{"formula": "SiO2 (amorphous)", "case": "one CH4 molecule, static geometry at the minimum-energy site of one simulation cell, centre 3.51 Å from the closest atom of the guest-free glass, closest contact H···O = 2.87 Å", "xc": "r²SCAN+rVV10", "remark": "a learned potential made the glass", "harmonic wavenumber of the guest with the glass held still (highest mode) [cm-1]": 3130, "harmonic wavenumber of the guest with the glass held still (2nd highest mode) [cm-1]": 3120, "harmonic wavenumber of the guest with the glass held still (3rd highest mode) [cm-1]": 3120, "harmonic wavenumber of the guest with the glass held still (4th highest mode) [cm-1]": 3000, "harmonic wavenumber of the guest with the glass held still (5th highest mode) [cm-1]": 1540, "harmonic wavenumber of the guest with the glass held still (6th highest mode) [cm-1]": 1540}
{"formula": "CH2-bridged OSG (SiCOH) with CH2 at 25% of the bridging sites (modeled as Si32C16O48H32)", "case": "one CO2 molecule, static geometry at the minimum-energy site of one simulation cell, centre 3.02 Å from the closest atom of the guest-free glass, closest contact O···H = 2.64 Å", "xc": "r²SCAN+rVV10", "remark": "the glass is a bond-switching model", "harmonic wavenumber of the guest with the glass held still (7th highest mode) [cm-1]": 60, "harmonic wavenumber of the guest with the glass held still (8th highest mode) [cm-1]": 40, "harmonic wavenumber of the guest with the glass held still (9th highest mode) [cm-1]": 30}
{"formula": "ZrO2 (amorphous)", "case": "one H2 molecule, at the TS, bottleneck of one cell, ring = 4 Zr + 4 O, d(bottleneck center–nearest atom) = 0.8 Å in the unperturbed host, guest–host d_min = 1.92 Å for H···O", "xc": "r²SCAN+rVV10", "remark": "a learned potential made the glass; bonds of the glass change; for the intact gas, which may also react with the glass", "harmonic wavenumber of the guest with the glass held still (highest mode) [cm-1]": 3910, "harmonic wavenumber of the guest with the glass held still (2nd highest mode) [cm-1]": 1030, "harmonic wavenumber of the guest with the glass held still (3rd highest mode) [cm-1]": 950, "harmonic wavenumber of the guest with the glass held still (4th highest mode) [cm-1]": 780, "harmonic wavenumber of the guest with the glass held still (5th highest mode) [cm-1]": 670}
{"formula": "Si4O5N2 (amorphous)", "case": "one Ne atom, static geometry at the minimum-energy site of one simulation cell, centre 2.74 Å from the closest atom of the guest-free glass, closest contact Ne···O = 2.77 Å", "xc": "r²SCAN+rVV10", "remark": "a learned potential made the glass", "harmonic wavenumber of the guest with the glass held still (highest mode) [cm-1]": 120, "harmonic wavenumber of the guest with the glass held still (2nd highest mode) [cm-1]": 70, "harmonic wavenumber of the guest with the glass held still (3rd highest mode) [cm-1]": 40}
{"formula": "FSG dielectric (SiOF) with [F] = 7 at.% (Si36F8O68)", "case": "one triplet O2 molecule, at one cell's bottleneck, in a ring of 7 Si and 7 O atoms, centred 2.06 Å from the nearest atom of the undisturbed glass, closest contact O to O 2.57 Å, at the transition state", "xc": "r²SCAN+rVV10", "remark": "the glass is a bond-switching model; the search can miss sites where the gas takes an electron or reacts", "harmonic wavenumber of the guest with the glass held still (highest mode) [cm-1]": 1610, "harmonic wavenumber of the guest with the glass held still (2nd highest mode) [cm-1]": 250, "harmonic wavenumber of the guest with the glass held still (3rd highest mode) [cm-1]": 180, "harmonic wavenumber of the guest with the glass held still (4th highest mode) [cm-1]": 180, "harmonic wavenumber of the guest with the glass held still (5th highest mode) [cm-1]": 150}
{"formula": "amorphous sp²-BN", "case": "one HCl molecule, static geometry at the minimum-energy site of one simulation cell, centre 2.97 Å from the closest atom of the guest-free glass, closest contact H···N = 2.17 Å", "xc": "r²SCAN+rVV10", "remark": "the glass is a bond-switching model; for the intact gas, which may also react with the glass", "harmonic wavenumber of the guest with the glass held still (highest mode) [cm-1]": 2650, "harmonic wavenumber of the guest with the glass held still (2nd highest mode) [cm-1]": 450, "harmonic wavenumber of the guest with the glass held still (3rd highest mode) [cm-1]": 330, "harmonic wavenumber of the guest with the glass held still (4th highest mode) [cm-1]": 140, "harmonic wavenumber of the guest with the glass held still (5th highest mode) [cm-1]": 90, "harmonic wavenumber of the guest with the glass held still (6th highest mode) [cm-1]": 50}
{"formula": "amorphous organosilicate dielectric (SiCOH) averaging 0.33 methyl groups per silicon atom (simulated as Si30C10O55H30)", "case": "one CO2 molecule, static geometry at the minimum-energy site of one simulation cell, centre 2.87 Å from the closest atom of the guest-free glass, closest contact O···H = 2.83 Å", "xc": "r²SCAN+rVV10", "remark": "the glass is a bond-switching model", "harmonic wavenumber of the guest with the glass held still (7th highest mode) [cm-1]": 60, "harmonic wavenumber of the guest with the glass held still (8th highest mode) [cm-1]": 40}
{"formula": "organosilicate glass (SiCOH) with CH3/Si = 2/3 (Si27C18O45H54 model)", "case": "one HF molecule, saddle point at one cell's diffusion bottleneck, centred 1.93 Å from the closest atom of the pristine glass, with a shortest contact of 2.10 Å (H–H)", "xc": "r²SCAN+rVV10", "remark": "the glass is a bond-switching model; the gas only turns or shifts at the saddle", "harmonic wavenumber of the guest with the glass held still (highest mode) [cm-1]": 3970, "harmonic wavenumber of the guest with the glass held still (2nd highest mode) [cm-1]": 230, "harmonic wavenumber of the guest with the glass held still (3rd highest mode) [cm-1]": 110, "harmonic wavenumber of the guest with the glass held still (4th highest mode) [cm-1]": 100, "harmonic wavenumber of the guest with the glass held still (5th highest mode) [cm-1]": 60}
{"formula": "SiO2 glass with six Si atoms per OH group (represented by Si36O75H6)", "case": "one CH4 molecule, static geometry at the minimum-energy site of one simulation cell, centre 3.34 Å from the closest atom of the guest-free glass, closest contact H···H = 2.57 Å", "xc": "r²SCAN+rVV10", "remark": "the glass is a bond-switching model", "harmonic wavenumber of the guest with the glass held still (7th highest mode) [cm-1]": 1310, "harmonic wavenumber of the guest with the glass held still (8th highest mode) [cm-1]": 1310, "harmonic wavenumber of the guest with the glass held still (9th highest mode) [cm-1]": 1300, "harmonic wavenumber of the guest with the glass held still (10th highest mode) [cm-1]": 160, "harmonic wavenumber of the guest with the glass held still (11th highest mode) [cm-1]": 140, "harmonic wavenumber of the guest with the glass held still (12th highest mode) [cm-1]": 100}
{"formula": "organosilicate glass (SiCOH) with one methyl group to each Si (modelled as Si22C22O33H66)", "case": "one NH3 molecule, at one cell's bottleneck, centred 1.51 Å from the nearest atom of the undisturbed glass, closest contact H to H 2.10 Å, at the transition state", "xc": "r²SCAN+rVV10", "remark": "the glass is a bond-switching model; one of the path's saddles is unconfirmed, so the barrier may be too low", "harmonic wavenumber of the guest with the glass held still (7th highest mode) [cm-1]": 280, "harmonic wavenumber of the guest with the glass held still (8th highest mode) [cm-1]": 160, "harmonic wavenumber of the guest with the glass held still (9th highest mode) [cm-1]": 140, "harmonic wavenumber of the guest with the glass held still (10th highest mode) [cm-1]": 120, "harmonic wavenumber of the guest with the glass held still (11th highest mode) [cm-1]": 100}
{"formula": "borophosphosilicate glass with a 3:2:14 molar ratio of boron to phosphorus to silicon (model composition Si28B6P4O75)", "case": "one He atom, static geometry at the minimum-energy site of one simulation cell, centre 2.97 Å from the closest atom of the guest-free glass, closest contact He···O = 2.97 Å", "xc": "r²SCAN+rVV10", "remark": "the glass is a bond-switching model", "harmonic wavenumber of the guest with the glass held still (highest mode) [cm-1]": 100, "harmonic wavenumber of the guest with the glass held still (2nd highest mode) [cm-1]": 70, "harmonic wavenumber of the guest with the glass held still (3rd highest mode) [cm-1]": 70}
{"formula": "amorphous hydrogenated silicon carbonitride (a-SiCN:H) containing 39 at.% hydrogen (Si36N22C28H54 model)", "case": "one HF molecule, static geometry at the minimum-energy site of one simulation cell, centre 2.23 Å from the closest atom of the guest-free glass, closest contact H···N = 1.54 Å", "xc": "r²SCAN+rVV10", "remark": "the glass is a bond-switching model; for the intact gas, which may also react with the glass", "harmonic wavenumber of the guest with the glass held still (highest mode) [cm-1]": 2410, "harmonic wavenumber of the guest with the glass held still (2nd highest mode) [cm-1]": 1070, "harmonic wavenumber of the guest with the glass held still (3rd highest mode) [cm-1]": 1030, "harmonic wavenumber of the guest with the glass held still (4th highest mode) [cm-1]": 240, "harmonic wavenumber of the guest with the glass held still (5th highest mode) [cm-1]": 100, "harmonic wavenumber of the guest with the glass held still (6th highest mode) [cm-1]": 90}